{"compound": "Ga2AsSb", "space_group": "P1", "system": "neutral Sb vacancy (site 4 of 4), 48 atoms/cell", "method": "r²SCAN", "average nearest-neighbor outward relaxation at the defect site [angstrom]": -0.391, "maximum host-atom displacement Δr_max [angstrom]": 0.641}
{"compound": "Zr3Co2In3", "space_group": "P31m", "system": "neutral In-on-Co antisite, 24-atom cell", "method": "r²SCAN", "average nearest-neighbor outward relaxation at the defect site [angstrom]": 0.143, "maximum host-atom displacement Δr_max [angstrom]": 0.251}
{"compound": "Ba2VS4", "space_group": "P21/m", "system": "neutral S vacancy (site 1 of 3), 28 atoms/cell", "method": "r²SCAN", "average nearest-neighbor outward relaxation at the defect site [angstrom]": 0.136, "maximum host-atom displacement Δr_max [angstrom]": 0.295}
{"compound": "Ni9Ga2As", "space_group": "P4/mmm", "system": "neutral Ga vacancy, 48 atoms/cell", "method": "r²SCAN", "average nearest-neighbor outward relaxation at the defect site [angstrom]": -0.046, "maximum host-atom displacement Δr_max [angstrom]": 0.061}
{"compound": "Sn3Ge2Si3", "space_group": "P3m1", "system": "neutral antisite Si on the Ge sublattice (next to 4 Si), 32 atoms/cell", "method": "r²SCAN", "average nearest-neighbor outward relaxation at the defect site [angstrom]": -0.042, "maximum host-atom displacement Δr_max [angstrom]": 0.045}
{"compound": "BaMg3Ga2", "space_group": "P-1", "system": "neutral Ba vacancy, 36 atoms/cell", "method": "r²SCAN", "average nearest-neighbor outward relaxation at the defect site [angstrom]": 0.003, "maximum host-atom displacement Δr_max [angstrom]": 0.204}
{"compound": "LaZn2GaGe", "space_group": "P4/nmm", "system": "neutral Ga vacancy, 40 atoms/cell", "method": "r²SCAN", "average nearest-neighbor outward relaxation at the defect site [angstrom]": -0.094, "maximum host-atom displacement Δr_max [angstrom]": 0.097}
{"compound": "Y2Rh3Si", "space_group": "R-3m", "system": "neutral Si vacancy, 24 atoms/cell", "method": "r²SCAN", "average nearest-neighbor outward relaxation at the defect site [angstrom]": 0.049, "maximum host-atom displacement Δr_max [angstrom]": 0.097}
{"compound": "Fe5Al2Si", "space_group": "Fmmm", "system": "neutral antisite Si on the Fe sublattice (14-fold site), 32 atoms/cell", "method": "GGA-PBEsol", "average nearest-neighbor outward relaxation at the defect site [angstrom]": 0.022, "maximum host-atom displacement Δr_max [angstrom]": 0.152}
{"compound": "LaRuIn", "space_group": "P31m", "system": "neutral Ru vacancy (next to 3 In and 6 La), 27 atoms/cell", "method": "r²SCAN", "average nearest-neighbor outward relaxation at the defect site [angstrom]": 0.068, "maximum host-atom displacement Δr_max [angstrom]": 0.114}
{"compound": "Sn5Ge6Si5", "space_group": "P1", "system": "neutral antisite Sn on the Ge sublattice (site 5 of 6), 32 atoms/cell", "method": "r²SCAN", "average nearest-neighbor outward relaxation at the defect site [angstrom]": 0.110, "maximum host-atom displacement Δr_max [angstrom]": 0.154}
{"compound": "Cd6Se5Te", "space_group": "Pmm2", "system": "neutral Cd vacancy (site 4 of 4), 24 atoms/cell", "method": "r²SCAN", "average nearest-neighbor outward relaxation at the defect site [angstrom]": -0.121, "maximum host-atom displacement Δr_max [angstrom]": 0.181}
{"compound": "CaAgZnSi2", "space_group": "I-4m2", "system": "neutral antisite Si on the Zn sublattice, 25 atoms/cell", "method": "r²SCAN", "average nearest-neighbor outward relaxation at the defect site [angstrom]": -0.053, "maximum host-atom displacement Δr_max [angstrom]": 0.067}
{"compound": "RhZn2Al6", "space_group": "P31m", "system": "neutral Zn-on-Al antisite (13-fold site), 27-atom cell", "method": "r²SCAN", "average nearest-neighbor outward relaxation at the defect site [angstrom]": -0.007, "maximum host-atom displacement Δr_max [angstrom]": 0.213}
{"compound": "K2NaBP2", "space_group": "C2/m", "system": "neutral Na vacancy, 36 atoms/cell", "method": "r²SCAN", "average nearest-neighbor outward relaxation at the defect site [angstrom]": 0.114, "maximum host-atom displacement Δr_max [angstrom]": 0.452}
{"compound": "ScZr3Sn2", "space_group": "P-4m2", "system": "neutral Sn vacancy, 24 atoms/cell", "method": "r²SCAN", "average nearest-neighbor outward relaxation at the defect site [angstrom]": -0.040, "maximum host-atom displacement Δr_max [angstrom]": 0.245}
{"compound": "Na2Li2ZrO4", "space_group": "C2/m", "system": "neutral Li vacancy, 27 atoms/cell", "method": "r²SCAN", "average nearest-neighbor outward relaxation at the defect site [angstrom]": 0.127, "maximum host-atom displacement Δr_max [angstrom]": 0.164}
{"compound": "CoNiCu", "space_group": "P4mm", "system": "neutral antisite Cu on the Co sublattice (next to 4 Co, 4 Cu and 4 Ni), 54 atoms/cell", "method": "r²SCAN", "average nearest-neighbor outward relaxation at the defect site [angstrom]": 0.016, "maximum host-atom displacement Δr_max [angstrom]": 0.052}
{"compound": "CuZn2GaSe4", "space_group": "R3m", "system": "neutral antisite Zn on the Cu sublattice, 32 atoms/cell", "method": "r²SCAN", "average nearest-neighbor outward relaxation at the defect site [angstrom]": 0.061, "maximum host-atom displacement Δr_max [angstrom]": 0.122}
{"compound": "TiMo6Al", "space_group": "C2/m", "system": "neutral Mo vacancy (next to 1 Al, 10 Mo and 3 Ti), 24 atoms/cell", "method": "r²SCAN", "average nearest-neighbor outward relaxation at the defect site [angstrom]": -0.015, "maximum host-atom displacement Δr_max [angstrom]": 0.076}
{"compound": "La4SnSbSe2", "space_group": "P2/m", "system": "neutral Sb-on-Se antisite (site 2 of 2), 32-atom cell", "method": "r²SCAN", "average nearest-neighbor outward relaxation at the defect site [angstrom]": 0.038, "maximum host-atom displacement Δr_max [angstrom]": 0.045}
{"compound": "Mo4S2Se3Te3", "space_group": "P1", "system": "neutral Se vacancy (site 1 of 3), 24 atoms/cell", "method": "r²SCAN+rVV10", "average nearest-neighbor outward relaxation at the defect site [angstrom]": -0.039, "maximum host-atom displacement Δr_max [angstrom]": 0.127}
{"compound": "CaAuAl", "space_group": "Pnma", "system": "neutral Au-on-Ca antisite, 24-atom cell", "method": "r²SCAN", "average nearest-neighbor outward relaxation at the defect site [angstrom]": -0.036, "maximum host-atom displacement Δr_max [angstrom]": 0.176}
{"compound": "TiPbO4", "space_group": "I41md", "system": "neutral Ti vacancy, 24 atoms/cell", "method": "r²SCAN", "average nearest-neighbor outward relaxation at the defect site [angstrom]": 0.230, "maximum host-atom displacement Δr_max [angstrom]": 0.460}